interstitial H near the interface of Al2O3 on As-terminated In0.5Ga0.5As(001), 1.6 Å into the In0.5Ga0.5As from interface 2, the lower As-terminated (001) face of In0.5Ga0.5As against Al2O3, bonded to 1 As at charge +1, bonded to 1 As at charge -1 by TASK (remark: one site in one model; its depth differs with its charge; the same calculation in HSE06 missed its lab check) → thermodynamic charge-state transition energy (+1/-1) from the valence band top of In0.5Ga0.5As 0.43 eV